DFT results

crystal  space group  method  result
B<sub>8</sub>HfSn<sub>3</sub>Zr<sub>6</sub>  P-6m2  DFT (PBEsol)  density ρ 7.75 g/cm³; total density of states (TDOS) at E<sub>F</sub> 0.20 per eV per atom
LiPd<sub>7</sub>  Fm-3m  r2SCAN meta-GGA  density ρ 10.70 g/cm³; formation energy ΔE<sub>cp</sub> relative to the most competing phases -18 meV/atom; cohesive energy 3.95 eV/atom; total density of states (TDOS) at E<sub>F</sub> 1.12 per eV per atom